Formula  System  Method  Remark  Result
F* on clean AlN(10-10)  surface coverage 1.08 /nm²  r2SCAN+rVV10  -  distortion energy of the surface on adsorption 0.92 eV; adsorbate-slab interaction energy, excluding deformation energies -5.73 eV; nonlocal correlation contribution to the adsorption energy (dispersion) -0.04 eV; zero-point energy change upon adsorption (ΔZPE) 0.06 eV; highest harmonic vibrational frequency of the adsorbate 814 1/cm
N,N'-diisopropyl-N'',N''-dimethylguanidine adsorbed on α-cristobalite SiO2(101) with 4.9 single silanols per nm²  coverage 0.61 per nm², intact  ωB97M-V//r2SCAN+rVV10  the same calculation in r2SCAN+rVV10 missed its lab check; at best metastable, as a reacted form is lower in r2SCAN+rVV10  adsorbate binding energy Eb (more negative = stronger binding) -1.20 eV
bare Mo(110)  H2O adsorbed on a full inhibitor layer of acetylacetone (enol) (bound by Hacac → C5H7O2* + ½ H2; 3.3 per nm²), 1.54 nm² cell  r2SCAN+rVV10  includes a rearrangement of the surface; the reference surface relaxed to a lower form  minimum interatomic distance between O of the adsorbed molecule and Mo of the substrate surface 2.23 Å; minimum interatomic distance between H of the adsorbed molecule and O of the substrate surface 1.57 Å; maximum O-H bond elongation upon adsorption 4 %; net charge of the adsorbed molecule by Bader charge analysis 0.01 e
the aqueous cleavage of the Y-O bond of Y(OH)2(H2O)-OY(OH)2(H2O) (a cluster model of Y2O3) by HF2⁻  3 further explicit waters, etchant at 1 mol/L, a path on which the metal first binds the new group  LC-ωPBE-D3(BJ)/SMD//B3LYP-D4  this method missed its lab check; includes the metal's uptake of water; the metal may hold too few waters; forms with a further bridge, which can be much lower, were left out  free energy of the product complex with respect to the isolated reactants at 25 °C -85.4 kJ/mol
sapphire (aluminium oxide)  S_i migration, path: the lowest for long-range travel, charge -2  r2SCAN meta-GGA  a rival form or path lies close; not checked against measurements  lowest eigenvalue of the saddle-point elastic dipole tensor relative to the orientation-averaged ground state (positive for lattice expansion) -10.4 eV; intermediate principal component of the activation elastic dipole, saddle point minus orientation-averaged ground state (positive if it expands the crystal) -4.4 eV; max. principal value of the migration dipole tensor, transition state minus orientational average of the ground state (> 0 for expansion) 6.1 eV
a single Rh adatom at a close-packed step of Rh(100)  -  RPBE  -  ΔE(terrace → step foot) -0.336 eV
CH3CHCH2 adsorbed on Si-terminated IrSi(011) (axes b < a < c)  -  rev-vdW-DF2  this method missed its lab check  adsorption energy ΔE_ads (exothermic negative) -1.16 eV; E_f (vs. CH4(g), H2(g)) 1.67 eV
a-SiO2/a-InGaZnO4 interface with a nearby oxygen vacancy  1.2 Å from interface 2 on the amorphous InGaZnO4 side  r2SCAN meta-GGA  one site in one model; shallow levels aren't counted; includes a wider rearrangement of the stack; a lower structure may be missing  equilibrium trap charge state with EF at Ev of a-InGaZnO4 2 e; stable charge q with the Fermi energy at the amorphous InGaZnO4 conduction-band edge 0.00 e
a free-standing (001) film of 3 cation layers cut from rutile (P42/mnm) TiO2  bare, held to its symmetry  PBEsol on r2SCAN+rVV10 geometries  not checked against measurements; these methods wrongly put other TiO2 phases below rutile; keeps its phase only while its symmetry is held  relative energy E_rel (bulk P42/mnm rutile = 0) 1819.0 meV per cation
p(2×2) asymmetric-dimer structure of clean Ge(100)  SiH3Cl adsorbed, slab cell with a surface area of 1.28 nm²  r2SCAN+rVV10  -  energy change on adsorption of the intact molecule (negative if bound) -0.45 eV
monoclinic HfO2(-111) hydroxylated to 2.3 bridged and 2.3 terminal OH groups/nm²  surface Hf atom (bonded to 6 O, and to N of the adsorbate; 1.6 Å below the adsorbate-free surface's top heavy atom) beside intact adsorbed pyridine, at a coverage of 0.76/nm²  HSE06 ΔSCF on r2SCAN+rVV10 geometries  its lab check passed, but had no case like this; its calibration, in a metal, may not carry over; less sure for a transition metal in a compound  Hf 4f7/2 XPS binding energy referred to the vacuum level of the surface before adsorption and calibrated to a single measured peak 21.53 eV
gas-phase dissociative electron attachment e⁻ + CoCl2(PMe3) → CoCl(PMe3)⁻ + Cl  -  PBE0-D3(BJ)//ωB97X-D3(BJ)  not checked against measurements; a ground state's spin is unsure  reaction threshold energy from thermochemistry at 0 K 3.31 eV